DFT results

low-density a-InGaZnO4 (ρ = 4.75 g/cm³), O atom (bonded to 3 In at 2.02 to 2.11 Å), defect-free, quenched sample 3
functional: HSE06 on r2SCAN geometries
remark: such values missed their lab check; a learned potential made the glass
nuclear quadrupole coupling constant C_Q of ¹⁷O: 3.95 MHz

Mn at the coincidence interface of Ir(111) with Ti-terminated TiN(111), substituting on the most open Ir site, one solute atom per 1.02 nm², matched at 16:13 surface cells, rotated by 13.9°, TiN strained by 0.8% and 0.8%
functional: r²SCAN
remark: not checked against measurements; an idealized interface, with no sites tried inside the TiN
solute binding energy relative to a substitutional site in bulk Ir, negative if bound: 0.73 eV

C at the coherent twin boundary of a Σ3 (111)[1-10] symmetric tilt bicrystal of fcc Cu, 1.51 solute atoms per nm²
functional: RPBE
remark: the same calculation in r2SCAN missed its lab check; the solute's site lies off the boundary plane
segregation energy at the most stable site, relative to the most stable site in bulk Cu (negative = bound): -0.03 eV

the gas-phase reaction Mo(cyclo[CH2CHCHCHCHCHCH])(CO)2 + cyclo[NHSiH2NHSiH2] → MoH(cyclo[CH2CHCHCHCHCHCH])(cyclo[NSiH2NHSiH2])(CO)2, second reactant: a molecular model of a silazane ring of two Si; surface modeled: silicon nitride
functional: ωB97X-D3(BJ)
remark: a structure keeps a stray imaginary mode
entropy change of the reaction at 298 K and 1 bar: -169.2 J/(mol K)
ΔZPE of reaction: -2.9 kJ mol⁻¹

fluorinated bixbyite Y2O3(111), F areal density 3.1 × 10¹⁴ cm⁻², reaction Y(hfac)3* → Y vacancy + Y(hfac)3(g) at a top Y atom (originally bonded to 3 O and 3 F), 1.94 nm² cell
functional: r2SCAN+rVV10
remark: not checked against measurements; a state may be metastable
desorption energy of the volatile etch product: 6.33 eV

BaAg2Ge2 (barium silver germanide) (space group I4/mmm), r2SCAN structure
functional: r2SCAN + Boltzmann transport with a constant mean free path
remark: this method missed its lab check; the bands' parts of the mean Hall coefficient nearly cancel, so unequal scattering could change even its sign
apparent carrier concentration from the magnitude of the mean Hall coefficient at 295 K: 19.5 ×10²² cm⁻³
Hall mobility per nm of mean free path at 295 K: 0.209 cm²/Vs

the reaction Al(C2H5)3* → Al(C2H5)2* + C2H5* on Al-terminated θ-CuAl2(001) precovered with 1.1 dmap per nm², 1.83 nm² cell, dmap: 1-dimethylamino-2-propoxide
functional: harmonic transition-state theory on RPBE//rev-vdW-DF2
remark: it may split as it lands; the saddle has no imaginary mode on a rigid slab; the saddle is mainly another motion than the bond's breaking; may be too fast, as any rise to the separated fragments isn't counted
log10(k1/s⁻¹), forward step, T = 200 °C: 7.7
log10(k1/s⁻¹), forward step, T = 300 °C: 8.5
log10(k1/s⁻¹), forward step, T = 400 °C: 9.0

H atom transfer from adsorbed CH2CC to the Si-terminated Mo5Si3(110) surface, leaving CHCC*
functional: RPBE//rev-vdW-DF2
remark: not checked against measurements
ΔE of reaction with adsorbates at infinite separation: 0.08 eV

Me-amd/Ru(0001) adlayer system, 1.02 nm² cell, Me-amd: N,N'-dimethylacetamidinate
functional: rev-vdW-DF2
remark: not checked against measurements
ΔEf per adsorbate at θ = 1.0 nm⁻² (ref. CH4(g), NH3(g), H2(g)): 2.53 eV
ΔEf per adsorbate at θ = 2.0 nm⁻² (ref. CH4(g), NH3(g), H2(g)): 2.69 eV
ΔEf per adsorbate at θ = 2.9 nm⁻² (ref. CH4(g), NH3(g), H2(g)): 2.82 eV
ΔEf per adsorbate at θ = 3.9 nm⁻² (ref. CH4(g), NH3(g), H2(g)): 3.04 eV

defect complex of an oxygen vacancy and an added hydrogen atom near the a-HfO2/a-In2O3 heterointerface, 1.3 Å into the amorphous In2O3 from interface 1
functional: HSE
remark: one site in one model; one charge is only metastable; the glass itself may hold the carrier; the passivant doesn't stay bonded at the defect; its depth differs with its charge; this method missed its lab check
ε(+3/+1) − E_VBM, a-In2O3: 2.85 eV

amorphous Ga-Zn-O with Ga:Zn = 1:2, Ga atom (with a share of the trapped electrons; neighbours O at 1.81, 1.93 and 1.93 Å; nearest metal Ga at 2.52 Å; 1.5 Å from the defect) at an O vacancy (charge 0; the missing O was bonded to 2 Ga and 1 Zn; nearest metals Ga at 1.5 Å, Ga at 1.6 Å, Zn at 2.0 Å, Zn at 2.7 Å and Zn at 3.6 Å)
functional: r2SCAN ΔSCF
remark: not checked against measurements; a learned potential made the glass
Ga 2p core-level shift (CLS) from the mean Ga binding energy in the pristine film: -0.13 eV

amorphous Si2N2O (1.7 NH2/nm², 3.4 OH/nm², 3.4 NH/nm²), reaction N-H* + B2H6 → N-B2H5* + H2, 1.18 nm² cell
functional: HSE06-D3(BJ)//r2SCAN+rVV10
remark: r2SCAN+rVV10 missed its lab check on barriers; a lower path may exist; its edge-sharing tetrahedra may be unusually reactive; one patch of a glass that a learned potential made; other bonds change too; the slab has a lower form
energy barrier with respect to the adsorbed state: 1.40 eV
ETS − E(separated reactants): 0.99 eV
largest step barrier relative to a minimum on the path: 1.51 eV

free-standing ZrO2 slab (parent phase: polar orthorhombic Pca21, orientation: (100), cation layers: 6), polar axis c, at +3% biaxial strain, bare
functional: r2SCAN+rVV10
remark: not checked against measurements; it may have no barrier to the lower form; only metastable
ECoN in cation layer 1 (numbered from the side with the higher vacuum level): 4.8
ECoN in cation layer 2 (numbered from the side with the higher vacuum level): 5.9
ECoN in cation layer 3 (numbered from the side with the higher vacuum level): 6.3
ECoN in cation layer 4 (numbered from the side with the higher vacuum level): 6.5
ECoN in cation layer 5 (numbered from the side with the higher vacuum level): 6.5
ECoN in cation layer 6 (numbered from the side with the higher vacuum level): 4.9

monoclinic HfO2 (space group P21/c), interstitial Co, in its lowest form at each charge
functional: DD-r2SCAN
remark: the supercell may bias an open shell's anisotropy; not checked against measurements
dE_f/dε_∥ ((001) biaxial strain, tension positive, charge state +1, EF = E_VBM): -79 meV/%
formation energy strain slope, uniaxial tension ∥ [100], q = +1, EF − E_VBM = 0: -22 meV/%

B-doped wurtzite GaN with B on 25% of cation sites, stress-free, one quasi-random Ga36B12N48 cell, uniform polarization reversal through the layered hexagonal structure
functional: r²SCAN
switched charge density along c divided by two (Ps): 143.8 μC/cm²

amorphous SiO2 with 4.1 OH per nm², band of the O-H stretch of hydrogen-bonded OH bonded to Si (the higher in wavenumber of 2 such; one mode per cell) at the reacting site before the step O-H* + SiMe3(NMe2) → O-SiMe2(NMe2)* + CH4, 1.5 nm² cell
functional: r2SCAN+rVV10
remark: such values missed their lab check in r2SCAN+rVV10; one small patch, and a learned potential made the glass
ν̃_harm: 3604 1/cm
vibrational wavenumber in the harmonic approximation with hydrogen exchanged for deuterium: 2624 1/cm